Simulation summary

ZrGe (zirconium monogermanide) in Pm-3m was studied in DFT (r2SCAN), where its magnetic moment per atom equals 0.00 μB per atom.